First-principles data

| compound | case | functional | remark | E_seg at the most stable segregation site, relative to an interstitial site in bulk Ta (negative if bound) [eV] |
|---|---|---|---|---|
| O at the Σ3 (112)[1-10] symmetric tilt grain boundary of bcc Ta | one solute per 0.80 nm² of boundary area | r2SCAN meta-GGA | this method missed its lab check | -0.32 |